{"formula": "FeCoNi5Pt", "sg": "#71", "xc": "DFT-r2SCAN", "average DOS within approximately ±0.4 eV of the Fermi level [states/eV per atom]": 0.814, "spin polarization near the Fermi level [%]": -65.68, "polycrystalline shear modulus in the Voigt-Reuss-Hill approximation [GPa]": 104.8, "E_VRH [GPa]": 270.6, "max. atomic spin moment ms [Bohr magnetons]": 3.289, "energy relative to the composition-weighted average of FeCoPt6 and FeCoNi6 in their Fm-3m forms [meV per atom]": -7.317}
{"formula": "Zr4N4BrClI2", "sg": "Fmm2", "xc": "r2SCAN+D3(BJ)", "volume per atom [Å³ per atom]": 22.5}
{"formula": "SrPd2InSi", "sg": "#129", "case": "neutral vacant Sr site (VSr), 30 atoms/cell", "xc": "HISS", "average DOS within approximately ±0.4 eV of the Fermi level [states/eV per atom]": 0.401}
{"formula": "Cs2NbSeCl5(100) surface", "sg": "#107", "case": "14.6 Å thick film", "xc": "DFT-r2SCAN", "surface energy per unit area [J/m2]": 0.11}
{"formula": "LaYRu2Si2", "sg": "#99", "xc": "DFT-PBEsol", "K0 [GPa]": 92}
{"formula": "Pt3Cu", "sg": "R-3m", "case": "(10-10) surface, 4.7 Å film", "xc": "N12", "theoretical energy band gap [eV]": 0.00}
{"formula": "cobalt phosphoselenide", "sg": "#29", "xc": "MACE-MPA-0 (machine-learned potential)", "volume per atom [Å³ per atom]": 14.8}
{"formula": "Fe6Co2PtNi", "sg": "#99", "xc": "DFT-PBEsol", "elastic stiffness c13 [GPa]": 190.1, "elastic stiffness c33 [GPa]": 258.6, "elastic stiffness c44 [GPa]": 135.2, "max. atomic spin moment ms [Bohr magnetons]": 2.889, "Poisson's ratio from the Hill-averaged bulk and shear moduli": 0.320}
{"formula": "WMoPd4", "sg": "#123", "case": "W-site Ta (TaW), substituted fraction x = 1/9", "xc": "BEEF-vdW", "average DOS within approximately ±0.4 eV of the Fermi level [states/eV per atom]": 0.755}
{"formula": "KLiZnO2", "sg": "C2/m", "case": "Cd substituting for Zn, 1 in 6", "xc": "MGGAC", "theoretical widest DOS gap near the Fermi level EF [eV]": 2.881, "theoretical energy of the lowest unoccupied state relative to the highest occupied state [eV]": 2.881}
{"formula": "RhPt2Zn4", "sg": "#139", "case": "neutral vacant Rh site (VRh), 28 atoms/cell", "xc": "r2SCAN-L", "average DOS within approximately ±0.4 eV of the Fermi level [states/eV per atom]": 0.347}
{"formula": "Mg2Zn4S5Se", "sg": "Cm", "case": "neutral Mg vacancy (site 1 of 2), 36-atom cell", "xc": "HISS", "remark": "doubtful", "total spin moment per cell [Bohr magnetons]": 2}
{"formula": "SnSCNF", "sg": "Pnma", "case": "neutral S vacancy, 40-atom cell, from the pure elements", "xc": "rVV10", "E_f [eV]": 1.40}
{"formula": "ZrNbNiP", "sg": "P21/m", "case": "(010) surface, 7.1 Å film", "xc": "DFT-r2SCAN", "theoretical energy band gap [eV]": 0.00}
{"formula": "Ga6Al2P4Sb3As", "sg": "Cm", "xc": "DFT-r2SCAN", "theoretical energy band gap [eV]": 0.53}
{"formula": "1T-tantalum carbosulfide", "case": "two-dimensional (2D) nanosheet, 3L", "xc": "r2SCAN+D3(BJ)", "cleavage energy Ecl [J/m2]": 0.50}
{"formula": "HfZrZn2Ga4", "sg": "I4/mmm", "xc": "DFT-r2SCAN", "volume per atom [Å³ per atom]": 16.4}
{"formula": "MgLaCuP2", "sg": "#156", "xc": "DFT-HSE06", "theoretical energy band gap [eV]": 1.12}
{"formula": "L12 Pt3In", "sg": "#221", "xc": "SG4", "average DOS within approximately ±0.2 eV of the Fermi level [states/eV per atom]": 0.772, "⟨vF⟩ [10⁵ m/s]": 3.853}
{"formula": "Zr8Ga4CN3", "sg": "#164", "case": "neutral vacant Ga site (VGa) (site 2 of 2), 48 atoms/cell", "xc": "r2SCAN+SOC", "average DOS within approximately ±0.4 eV of the Fermi level [states/eV per atom]": 0.374}
{"formula": "iron trigallide", "sg": "#136", "case": "Ga-site Se (SeGa) (3-fold site), substituted fraction x = 1/24", "xc": "r2SCAN+rVV10", "remark": "doubtful", "total spin moment per cell [Bohr magnetons]": 1, "max. atomic spin moment ms [Bohr magnetons]": 0.675}
{"formula": "HfPdCuGa", "sg": "#216", "xc": "DFT-PBEsol", "formation enthalpy [eV/atom]": -0.52}
{"formula": "Na3Sr2CaSb2Bi(010) surface", "sg": "#38", "case": "7.0 Å thick film", "xc": "HISS", "conduction band minimum below the vacuum level [eV]": 2.41}
{"formula": "La3Ir", "sg": "#62", "xc": "mBEEF", "remark": "doubtful: it includes the strain energy of another functional's geometry", "formation enthalpy [eV/atom]": -0.53}
{"formula": "Zn2Mo3O8", "sg": "#186", "xc": "r2SCAN+rVV10", "remark": "doubtful: this method may have relaxed the cell to another structure than the given one", "formation enthalpy [eV/atom]": -1.98}
{"formula": "Ga2Al3O8", "sg": "C2/m", "case": "(110) surface, 14.5 Å film", "xc": "DFT-PBEsol", "work function φ [eV]": 6.77}
{"formula": "epsilon-Fe5Al8", "case": "Al-site As (AsAl) (12-fold site), substituted fraction x = 1/16", "xc": "DFT-PBEsol", "energy of substitution [eV]": 0.95}
{"formula": "Hf3SnO8", "sg": "P2", "case": "Bi substituting for Hf (site 1 of 3), 1 in 6", "xc": "DFT-r2SCAN", "lattice parameter along the a axis [Å]": 4.937, "unit cell dimension b [Å]": 5.751, "length of lattice vector c [Å]": 5.250, "average bond length at the dopant site (6 nearest neighbors) [Å]": 2.222, "change in average atomic volume [%]": 2.172}
{"formula": "Ba2IrO4", "sg": "#123", "case": "O-site N (NO), substituted fraction x = 1/16", "xc": "r2SCAN+rVV10", "remark": "not the ground state", "total spin moment per cell [Bohr magnetons]": 9, "max. atomic spin moment ms [Bohr magnetons]": 1.337}
{"formula": "RuB", "sg": "P-6m2", "case": "(11-20) surface, 8.5 Å film", "xc": "WC", "work function φ [eV]": 4.43}
{"formula": "Rh2In2Sn", "sg": "P-3m1", "case": "(10-10) surface, 11.5 Å film", "xc": "DFT-HSE06", "remark": "doubtful: it includes the strain energy of another functional's geometry", "surface energy per unit area [J/m2]": 1.40}
{"formula": "GaNbO4", "sg": "I41md", "case": "neutral Ga vacancy, 36-atom cell", "xc": "DFT-r2SCAN", "remark": "doubtful", "theoretical widest DOS gap near the Fermi level EF [eV]": 1.706}